With our DFT code (LDA, rigid bands), we obtain for Br|Ge2|Cl at −0.7% strain with 8.5×10¹² electrons per cm² a Stark shift of the gap of -7 meV, a gate voltage of 0.109 V and a capacitance-equivalent thickness of 1.84 nm.

Calculations on LiSi2BO6 (C2) with r²SCAN yield an energy of formation of -2.81 eV/atom.

Calculations on cubic Laves phase LaAl2 (Fd-3m) with r²SCAN yield a volume of 22.3 Å³/atom.

With DD-r2SCANH with spin-orbit coupling, we obtain for β-hafnium nitride bromide (R-3m) a computed band gap of 3.34 eV.

With r²SCAN, we obtain for Mg2PdAg (Fm-3m) a net moment of 0.00 μB/atom.

With r2SCAN+rVV10, we obtain for PdTl2 (I4/mcm) a net moment of 0.00 μB/atom.

Calculations on ScHf2As3Se6(0001) (P-31m) with r²SCAN yield a work function of 6.28 eV.

Calculations on NpO3 (neptunium(VI) oxide) (C2/m) with r²SCAN yield a density of 8.75 g/cm³, an energy above competing phases of 109 meV/atom and a cohesive energy of 6.08 eV/atom.

With r²SCAN, we obtain for Cs5GdO4 (Cm) (remark: the magnetic order is undecided) a largest atomic moment of 6.80 μB, a magnetisation of 0.28 T and a lead of parallel spins over the best other order of 0.0 meV per magnetic atom.

With PBEsol, we obtain for Ni6Sn2GeSi (P-6m2) a computed band gap of 0.00 eV.

Calculations on 10 µm thick 2H-C with a doping concentration of 2×10¹⁵ cm⁻³ with VASP (PBE) yield a breakdown voltage of 2750 V and an electrons' drift velocity at breakdown of 1.52 10⁷ cm/s.

With r²SCAN, we obtain for UReO6 (Pnma) a net moment of 0.00 μB/atom.

Calculations on MgZnO2 (R-3m) with r²SCAN yield a density of 5.32 g/cm³, an energy above competing phases of 49 meV/atom and a cohesive energy of 4.46 eV/atom.

Calculations on MgCuAs(311) (F-43m) with r²SCAN yield a surface energy of 0.99 J/m2.

With VASP (PBEsol, Makov-Payne), we obtain for three-coordinate oxygen vacancy neighboring yttrium in ZrO2 at a relative chemical potential Δμ(O) of −3.9 eV (remark: Fermi level 2 eV below the conduction edge) a formation energy of 0.625 eV.

Calculations on KCoS2(10-12) (P63/mmc) (treated as non-magnetic) with r2SCAN+rVV10 yield an ionization energy of 3.98 eV.